Calculated properties

According to hybrid DFT (HSE06), monoclinic Rb2In2As2O (space group C2/m, no. 12) (remark: doubtful) has a directionally averaged hole effective mass (harmonic mean) of 0.500 m0. According to r2SCAN+SOC, a neutral vacancy on the germanium sublattice (V_Ge) (site 2 of 6) in triclinic SnSi6CGe6 (space group P1, no. 1) (28-atom supercell, referenced to the pure elements) (remark: doubtful: it includes the strain energy of another functional's geometry) has an E_f of 2.91 eV. According to DFT (PBEsol), rhombohedral CdGaSbSe (space group R3m, no. 160) has a cell volume per atom of 28.3 Å^3/atom. According to DFT-LDA, a neutral Sc vacancy (site 3 of 3) in YScN2 (space group C2) (36-atom cell, from the pure elements) (remark: doubtful: it includes the strain energy of another functional's geometry) has an E_f of 9.20 eV. According to HSE12s, a (1 1 0) slab of tetragonal Mg3La4Ge (space group P4/mmm, no. 123) (film 13.9 angstroms in thickness) has a theoretical band gap Eg of 0.00 eV. At the DFT (r2SCAN) level, a nickel atom occupying a rhodium lattice site (Ni_Rh) in tetragonal ScRh2CoB (space group P4/mmm, no. 123) (1 out of 12) shows an electronic density of states near the Fermi level (within about 0.4 eV) of 0.307 states/eV per atom, a spin polarisation of the electronic states near the Fermi level of -58.14 %, a net spin magnetization integrated over the cell of 5.135 μ_B and a highest spin magnetic moment among all atomic sites of 1.164 μ_B. According to DFT (r2SCAN), a neutral Ba vacancy (13-fold site) in Ba5Bi2O2 (space group P4/mmm) (36-atom cell) (remark: doubtful) has a net spin magnetization integrated over the cell of 0.487 μ_B and a highest spin magnetic moment among all atomic sites of 0.058 μ_B. According to hybrid DFT (HSE06), tetragonal Al8NP7 (space group P-4m2, no. 115) has a theoretical largest energy gap near the Fermi level of 1.597 eV and a theoretical energy separation between the highest filled and lowest empty states of 1.597 eV. According to SG4, NbW3S2Se6 (space group Imm2) has an electronic density of states near the Fermi level (within about 0.4 eV) of 0.343 states/eV per atom. According to r2SCAN+SOC, SrMgIn3 (space group I-4m2) has an electronic density of states near the Fermi level (within about 0.4 eV) of 0.246 states/eV per atom. At the DFT (r2SCAN) level, hexagonal diuranium trinitride shows a magnetic moment of 0.60 Bohr magnetons per atom. According to DFT (r2SCAN), a neutral Te-on-Cr antisite in CsCrTe2 (space group R3m) (28-atom cell) has an average nearest-neighbor outward relaxation at the defect site of 0.213 Å and a largest atomic shift in the host crystal of 0.256 Å. According to r2SCAN+D3(BJ), a fluorine atom occupying an oxygen lattice site (F_O) in tetragonal molybdenum(VI) tetrachloride oxide (space group I4, no. 79) (1 out of 4) has a unit cell dimension a of 8.403 Å, a c-axis lattice parameter of 3.919 Å, a mean distance between the dopant and the closest atom of 2.057 Å and a relative change in mean atomic volume of -1.185 %. At the AM05 level, trigonal CoPdNi4 (space group P3m1, no. 156) (remark: doubtful: it includes the strain energy of another functional's geometry) shows a formation energy from the elements of 0.06 eV per atom. According to DFT (r2SCAN), hexagonal Zr2V3Ru (space group P63/mmc, no. 194) has a cell volume per atom of 16.5 Å^3/atom. According to hybrid DFT (HSE06), a (1 1 0) slab of tetragonal holmium orthophosphate (space group I41/amd, no. 141) (film 4.9 angstroms in thickness) has a highest spin magnetic moment among all atomic sites of 3.947 μ_B. According to DFT (PBEsol), monoclinic Ge7SSe3Te3 (space group Cm, no. 8) has a theoretical largest energy gap near the Fermi level of 0.418 eV and a theoretical energy separation between the highest filled and lowest empty states of 0.418 eV. At the hybrid DFT (HSE06) level, a (1 0 0) slab of tetragonal BaMgBiF (space group P4/nmm, no. 129) (film 9.3 angstroms in thickness) shows an average distance from each atom to its closest neighbor of 2.704 Å, a film thickness t from the outermost nuclear positions of 7.198 Å and a shortest interatomic distance of 2.485 Å. According to hybrid DFT (HSE06), the (101) surface of Zr4IrPt (space group P4/mcc) (4.2 Å film) (remark: doubtful: it includes the strain energy of another functional's geometry) has a surface formation energy of 1.80 J/m^2. According to MACE-MPA-0+D3(BJ) (machine-learned potential), a sodium atom occupying a selenium lattice site (Na_Se) (site 2 of 2) in ε-indium(II) selenide (space group P-6m2, no. 187) (1 out of 16) has a substitution energy of 0.95 eV. According to DFT (r2SCAN), orthorhombic Ti3Pd3GeSi2 (space group Imm2, no. 44) has a photon energy at which the absorption coefficient reaches 10 μm⁻¹ of 1.651 eV, a power reflection coefficient at 589 nm of 61.50 %, a real part of the complex refractive index at 589 nm of 5.725, an optical extinction coefficient at a wavelength of 589 nm of 3.776, a real part of the complex refractive index at 193 nm of 1.651 and an optical extinction coefficient at a wavelength of 193 nm of 2.806. According to PET-OMAD-S (machine-learned potential), RhPt2Al3 (space group P4/mmm) has a formation energy from the elements of -0.99 eV per atom. At the PET-OMat-S (machine-learned potential) level, neutral antisite gold on the gallium sublattice (Au_Ga) (site 1 of 2) in orthorhombic V12AuGa3 (space group Pmmm, no. 47) (32-atom supercell, referenced to the pure elements) shows an E_f of 0.27 eV. According to hybrid DFT (HSE06), La5Ga2 (space group Ibam) (remark: doubtful: it includes the strain energy of another functional's geometry) has a formation energy from the elements of -0.36 eV per atom.